Calculated properties

Within r2SCAN, hexagonal rubidium manganese zinc hydride (RbMnZnH$_6$) [P-6m2] is found to have an electron DOS effective mass of 6.0 m_e, a conduction band effective density of states N$_c$ at 300 K of 3.7e+20 per cm³, a separation between the lowest conduction band and the next one of the same spin of 0.00 eV, an effective mass (holes) of 1.4 m_e, a density of states effective mass of holes of 3.3 m_e and an effective valence band density of states (300 K) of 1.5e+20 per cm³.